DFT results

tetragonal Ba2Pd4CuSn3 (P-4m2) by r2SCAN meta-GGA -> unscreened free-carrier plasma energy ħω_p 4.37 eV, lowest of the three principal unscreened plasma energies 3.01 eV, lowest bulk plasmon energy 11.18 eV, −ε′/ε″ (633 nm) 0.54, solar absorptance of an opaque sample 38 %, light transmittance τ_v of a 10 nm layer 43 %
tetragonal YRuIrGe2 (I-4m2) by r2SCAN meta-GGA -> unscreened free-carrier plasma energy ħω_p 4.77 eV, lowest of the three principal unscreened plasma energies 3.95 eV, lowest bulk plasmon energy 18.15 eV, solar absorptance of an opaque sample 49 %, light transmittance τ_v of a 10 nm layer 30 %, bandwidth of hyperbolic dispersion 0.00 eV
orthorhombic LiRu2Ga3 (Cmmm) by r2SCAN meta-GGA -> unscreened free-carrier plasma energy ħω_p 4.51 eV, lowest of the three principal unscreened plasma energies 3.72 eV, lowest bulk plasmon energy 19.11 eV, solar absorptance of an opaque sample 50 %, light transmittance τ_v of a 10 nm layer 28 %, bandwidth of hyperbolic dispersion 0.00 eV
Rb2PtI5 (Cmmm) by r2SCAN+rVV10 -> unscreened free-carrier plasma energy ħω_p 2.25 eV, lowest of the three principal unscreened plasma energies 0.28 eV, lowest bulk plasmon energy 1.96 eV, spectral width of the transmission window above the plasmon 0.99 eV, solar absorptance of an opaque sample 68 %, light transmittance τ_v of a 10 nm layer 65 %
rock-salt VC (Fm-3m) by r2SCAN meta-GGA -> unscreened free-carrier plasma energy ħω_p 6.29 eV, lowest bulk plasmon energy 12.75 eV, solar absorptance of an opaque sample 43 %, light transmittance τ_v of a 10 nm layer 14 %, mean imaginary dielectric constant ε₂ due to interband transitions at wavelengths of 800 to 2500 nm 9.1
hexagonal La2Ni2Te (P-6m2) by r2SCAN+rVV10 -> unscreened free-carrier plasma energy ħω_p 2.20 eV, lowest of the three principal unscreened plasma energies 1.28 eV, lowest bulk plasmon energy 12.92 eV, solar absorptance of an opaque sample 54 %, light transmittance τ_v of a 10 nm layer 32 %, bandwidth of hyperbolic dispersion 0.00 eV
Y3AgGa2 (P-3m1) by r2SCAN meta-GGA -> unscreened free-carrier plasma energy ħω_p 2.51 eV, lowest of the three principal unscreened plasma energies 2.24 eV, lowest bulk plasmon energy 12.66 eV, solar absorptance of an opaque sample 46 %, light transmittance τ_v of a 10 nm layer 22 %, bandwidth of hyperbolic dispersion 0.00 eV
Ti6MnFe5 (Cmmm) by r2SCAN meta-GGA -> unscreened free-carrier plasma energy ħω_p 4.26 eV, lowest of the three principal unscreened plasma energies 4.11 eV, lowest bulk plasmon energy 10.34 eV, solar absorptance of an opaque sample 44 %, light transmittance τ_v of a 10 nm layer 10 %, bandwidth of hyperbolic dispersion 0.00 eV
tetragonal LaPd4Zn8 (I4/mmm) by r2SCAN meta-GGA -> unscreened free-carrier plasma energy ħω_p 4.86 eV, lowest of the three principal unscreened plasma energies 3.39 eV, lowest bulk plasmon energy 12.16 eV, −ε′/ε″ (633 nm) 0.86, solar absorptance of an opaque sample 30 %, light transmittance τ_v of a 10 nm layer 35 %
Nb5Ge3B (P63/mcm) by r2SCAN meta-GGA -> unscreened free-carrier plasma energy ħω_p 3.53 eV, lowest of the three principal unscreened plasma energies 3.30 eV, lowest bulk plasmon energy 21.08 eV, solar absorptance of an opaque sample 42 %, light transmittance τ_v of a 10 nm layer 23 %, bandwidth of hyperbolic dispersion 0.00 eV
orthorhombic Y2C (Cmcm) by r2SCAN meta-GGA -> unscreened free-carrier plasma energy ħω_p 1.84 eV, lowest of the three principal unscreened plasma energies 1.39 eV, lowest bulk plasmon energy 11.65 eV, solar absorptance of an opaque sample 61 %, light transmittance τ_v of a 10 nm layer 44 %, bandwidth of hyperbolic dispersion 0.00 eV
hexagonal LaAuCd (P-62m) by r2SCAN meta-GGA -> unscreened free-carrier plasma energy ħω_p 3.66 eV, lowest of the three principal unscreened plasma energies 3.34 eV, lowest bulk plasmon energy 8.85 eV, −ε′/ε″ (633 nm) 0.48, solar absorptance of an opaque sample 39 %, light transmittance τ_v of a 10 nm layer 30 %
orthorhombic Sc2MgPt2 (Immm) by r2SCAN meta-GGA -> unscreened free-carrier plasma energy ħω_p 4.28 eV, lowest of the three principal unscreened plasma energies 2.90 eV, lowest bulk plasmon energy 12.00 eV, −ε′/ε″ (633 nm) 0.13, solar absorptance of an opaque sample 44 %, light transmittance τ_v of a 10 nm layer 35 %
orthorhombic Sc4SnCSb (Cmcm) by r2SCAN meta-GGA -> unscreened free-carrier plasma energy ħω_p 2.16 eV, lowest of the three principal unscreened plasma energies 2.08 eV, lowest bulk plasmon energy 15.19 eV, solar absorptance of an opaque sample 56 %, light transmittance τ_v of a 10 nm layer 30 %, bandwidth of hyperbolic dispersion 0.00 eV
tetragonal LaNi2GeP (P4/nmm) by r2SCAN meta-GGA -> unscreened free-carrier plasma energy ħω_p 4.42 eV, lowest of the three principal unscreened plasma energies 3.86 eV, lowest bulk plasmon energy 15.91 eV, solar absorptance of an opaque sample 47 %, light transmittance τ_v of a 10 nm layer 34 %, bandwidth of hyperbolic dispersion 0.00 eV
orthorhombic Y2Ge5 (Pmmn) by r2SCAN meta-GGA -> unscreened free-carrier plasma energy ħω_p 4.95 eV, lowest of the three principal unscreened plasma energies 1.65 eV, lowest bulk plasmon energy 16.31 eV, −ε′/ε″ (633 nm) 0.40, solar absorptance of an opaque sample 37 %, light transmittance τ_v of a 10 nm layer 29 %